Calculated properties

compound	space group	system	method	remark	result
CoSi	P6$_3$/mmc, hexagonal	NiAs-type input structure	r2SCAN	-	electronic DOS in a window of about ±0.2 eV centered on the Fermi energy 0.482 states/eV per atom; average v$_F$ 5.539 10⁵ m/s; energy relative to the P213 phase 275.1 meV/atom
BaTl2	P63/mmc	+1.5% biaxial strain in the (0001) plane	PBEsol+D3(BJ)	doubtful	electronic DOS in a window of about ±0.2 eV centered on the Fermi energy 0.183 states/eV per atom
Au2Cu	P-3m1	+0.75% biaxial strain in the (0001) plane	AM05	-	electronic DOS in a window of about ±0.2 eV centered on the Fermi energy 0.284 states/eV per atom; average v$_F$ 11.33 10⁵ m/s; strain energy E$_s$ 1.257 meV/atom; ⟨σ$_∥$⟩ (tension positive) 1.651 GPa
B2 RuGa	-	-	PBEsol	-	electronic DOS in a window of about ±0.2 eV centered on the Fermi energy 0.889 states/eV per atom; average v$_F$ 4.839 10⁵ m/s
CaAu$_2$Cd	Fm-3m, cubic	cell parameters taken from CaPd$_2$Cd	PBEsol	-	electronic DOS in a window of about ±0.2 eV centered on the Fermi energy 0.363 states/eV per atom; average v$_F$ 9.881 10⁵ m/s; G$_H$ 30.49 GPa; VRH-averaged elastic modulus E 84.83 GPa; C$_{11}$ 143.4 GPa; C$_{12}$ 123.2 GPa
delta1-MoN	-	-	TPSS	-	electronic DOS in a window of about ±0.2 eV centered on the Fermi energy 0.557 states/eV per atom; average v$_F$ 6.261 10⁵ m/s; energy relative to the P63mc phase 111.1 meV/atom
PtPb$_2$	P-3m1, trigonal	cell parameters taken from PtSb$_2$	PBE+D3(BJ)	-	electronic DOS in a window of about ±0.2 eV centered on the Fermi energy 0.453 states/eV per atom; average v$_F$ 11.58 10⁵ m/s; C$_{11}$ 125.0 GPa; C$_{12}$ 80.85 GPa; C$_{13}$ 118.2 GPa; C$_{33}$ 122.4 GPa
HfTa$_2$C$_3$	P-3m1, trigonal	under biaxial strain of -2.4% in the (0001) plane	PBE	-	electronic DOS in a window of about ±0.2 eV centered on the Fermi energy 0.282 states/eV per atom; strain energy E$_s$ 27.07 meV/atom; ⟨σ$_∥$⟩ (tension positive) -15.38 GPa